{"formula": "α-cristobalite SiO2(101) with 4.9 single silanols per nm²", "case": "band of the scissor of CH2 bonded to C and Mo (one mode per cell) at the reacting site after the step O-MoCl4* + AlEt3 → O-MoEtCl3* + AlEt2Cl (earlier: MoCl5 binds at O-H and loses Cl as HCl), 1.6 nm² cell", "xc": "DFT (PBEsol)", "remark": "such values missed their lab check in r2SCAN+rVV10; another conformer than in r2SCAN+rVV10; the product may have lower forms", "wave number (harmonic) [cm^-1]": 1355}
{"formula": "short-circuited TiN(111)/Pca2_1-Hf₀.₅Zr₀.₅O₂(001)/TiN(111) heterostructure with each electrode terminated by its Ti plane", "case": "N = 8 cation planes, ordered alloy, strained rock-salt TiN fitted to the film, atomically sharp single-domain model, polarization referenced to cubic fluorite, W replacing the electrode metal in the plane touching the top interface, polarization directed toward the top interface", "xc": "LDA on r²SCAN+rVV10 geometries", "remark": "the same calculation in HSE06 missed its lab check", "electron barrier height for polarization directed away from the interface [eV]": 0.76, "Φ_n (P pointing toward the interface) [eV]": 1.33, "p-type SBH (polarization away from the interface) [eV]": 3.23, "hole SBH at the interface on the head side of the polarization vector [eV]": 2.66}
{"formula": "ordered Hf₀.₅Zr₀.₅O₂", "sg": "Pc, No. 7", "case": "Sc_Hf-Sc_Hf associate, polar orthorhombic phase, Hf and Zr in alternate (001) planes, charge -1, spin 1/2, about C1 symmetry, nucleus: Hf with 7 O at 2.03 to 2.28 Å, 4.67 Å from the atom with the most spin", "xc": "HSE06 hybrid DFT", "remark": "this charge is never the stable one; the isotropic part lacks core polarization", "hafnium-177 hyperfine interaction tensor eigenvalue closest to zero [MHz]": 3.49, "principal component of A(¹⁷⁷Hf) with the second-largest magnitude [MHz]": 3.54, "hafnium-177 hyperfine interaction tensor eigenvalue farthest from zero [MHz]": 6.65}
{"formula": "reaction Hf(cyclo[C(CH2)CHCHCHCH])(MeCp)* → Hf(MeCp)* + cyclo[C(CH2)CHCHCHCH]* on Si-terminated HfSi(210) (axes b < c < a)", "xc": "RPBE//rev-vdW-DF2", "remark": "this method puts whole depositions too far uphill; an adsorbate's ring lies on the surface, and has nearly left its metal", "reaction energy for separately adsorbed reactants and products [eV]": 0.09}